Simulation summary

formula & symmetry & case & method & remark & result \\
\hline
cubic indium nitride (InN) & F-43m, #216 & - & GFN1-xTB (tight binding) & - & shear modulus (Hill average) 30.84 GPa; Young's modulus (Hill average) 81.67 GPa; elastic constant C11 110.4 GPa; elastic constant C12 60.93 GPa; elastic constant C44 35.72 GPa; Poisson's ratio (Hill average) 0.324 \\
trigonal ordered W0.75Mo0.25S1.75Se0.25 & P3m1, #156 & +2% equibiaxial strain in (0001) & PBE+D3(BJ) & - & strain normal to the (0001) plane -0.646 % \\
tetragonal lead tin bromide (PbSnBr4) & P4/nmm, #129 & - & hybrid DFT (HSE06) & - & theoretical band gap 1.91 eV \\
tetragonal lead hafnate (PbHfO3) & P4mm, #99 & - & revPBE & doubtful: it includes the strain energy of another functional's geometry & energy relative to the Pm-3m structure -19.91 meV/atom \\
ScCu2InO4 & C2/m & -3% biaxial strain in the (001) plane, other dimensions held & DFT (PBE) & - & mean electron effective mass 0.50 electron masses \\
Cd2ZnTe3 & Cm & +0.5% uniaxial strain along [001] & BLYP+D3 & - & hole mass (harmonic mean over directions) 0.139 m_e; energy relative to the unstrained cell 0.096 meV/atom; uniaxial stress, positive in tension 0.182 GPa \\
monoclinic intermetallic Fe3Ni4 & C2/m, #12 & (100) biaxial strain, ε∥ = -3%, ε⊥ = 0 & DFT (PBE) & - & net magnetic moment 1.45 μB per atom \\
hcp Cu & P63/mmc & - & EAM (force field) & without LO-TO splitting & highest zone-center phonon frequency 260 cm⁻¹ \\
trigonal Al2AsB6P7 & P3m1, #156 & - & DFT (r2SCAN) & - & volume 13.8 Å³ per atom \\
monoclinic iron niobium selenide (FeNbSe4) & Cm, #8 & (100) biaxial strain, ε∥ = +1%, ε⊥ = 0 & DFT (r2SCAN) & doubtful: it includes the strain energy of another functional's geometry & energy relative to the unstrained cell -6.901 meV/atom \\
SiS2 & P42/nmc & on the lattice of GeS2 & PET-MAD-S 1.6+D3(BJ) (machine-learned potential) & - & lowest optical phonon at the zone centre (negative if imaginary) 38.56 cm⁻¹ \\
rhombohedral CaClNSn & R3m, #160 & - & PET-MAD-S 1.6 (machine-learned potential) & - & bulk modulus 30 GPa \\